rev-vdW-DF2//r²SCAN+rVV10 gives atomic Cl on OH-terminated amorphous SiO2 (4.1 OH nm⁻²) (θ = 0.69 nm⁻²) (remark: the same calculation in r2SCAN+rVV10 missed its lab check; one small patch, and a learned potential made the glass; the surface is metastable, as it has a lower form) a binding energy to the surface (negative if bound) of -0.59 eV and a ΔE_ads relative to ½ Cl2(g) of 0.82 eV.